Computed values

The band of the O-H stretch of OH bonded to Si (one mode per cell) at the reacting site before the step O-SiMe3* + SiH2(NEt2)2 → O-SiH2(NEt2)* + SiMe3(NEt2) (earlier: SiMe3(NMe2) binds at O-H and loses NMe2 as HNMe2) on α-cristobalite SiO2(101) with a single-silanol density of 4.9 nm⁻² (1.6 nm² supercell) was studied in DFT (PBEsol) (remark: not checked against measurements), where its infrared intensity (per cell, field normal to the surface) equals 30 km/mol.